First-principles data

clean (110) surface of tungsten, reaction [C6H6N]* + Hf(MeCp)2Me(OMe) → Me* + [C6H6N]Hf(MeCp)2(OMe)* (Hf(MeCp)2Me(OMe) = methoxo(methyl)bis(methylcyclopentadienyl)hafnium) at a full inhibitor layer of aniline (bound by aniline → C6H6N* + ½ H2; 2.7 per nm²), 1.48 nm² periodic slab model | r2SCAN+rVV10 (remark: not checked against measurements; an unconfirmed saddle) | ΔE$_{TS}$ (vs. separated reactants) 0.42 eV | energy barrier with respect to the adsorbed state 1.42 eV
clean (0001) surface of ruthenium, H2O adsorbed on a full inhibitor layer of 1,3-dimethylimidazol-2-ylidene (bound by IMe → C5H7N2* + ½ H2; 3.8 per nm²), 1.57 nm² periodic slab model | optB88-vdW//r2SCAN+rVV10 (remark: r2SCAN+rVV10 missed its lab check on layers' densities and losses) | adsorption energy of the intact molecule, negative when bound -0.49 eV
a-SiO$_2$ (4.1 OH/nm²), bis(cyclopentadienyl)nickel adsorbed, 1.45 nm² periodic slab model | transition-state theory on HSE06-D3(BJ)//r2SCAN+rVV10 (remark: not checked against measurements; one patch of a glass that a learned potential made; the slab has a lower form) | Arrhenius activation energy E$_a$,des for desorption of the intact molecule, T = 250 °C 0.82 eV | decadic logarithm of the molecular desorption rate constant in s⁻¹ at 150 °C 6.5 | decadic logarithm of the molecular desorption rate constant in s⁻¹ at 250 °C 8.4 | decadic logarithm of the molecular desorption rate constant in s⁻¹ at 350 °C 9.7 | decadic logarithm of the molecular desorption rate constant in s⁻¹ at 450 °C 10.5
amorphous MoO3 with 4.1 OH per nm² (a model of molybdenum's native oxide), reaction C4H9S* + H2 → BuSH + H* at a full inhibitor layer of butanethiol (bound by BuSH + OH* → C4H9S* + H2O; 4.1 per nm²), 1.46 nm² cell | HSE06-D3(BJ)//r2SCAN+rVV10 (remark: r2SCAN+rVV10 missed its lab check on layers' densities and losses; one patch of a glass that a learned potential made) | final-state energy with products adsorbed, relative to reactants at infinite separation 1.12 eV | overall reaction energy, separated reactants to separated products 1.81 eV | E$_{des}$ of the gaseous product 0.69 eV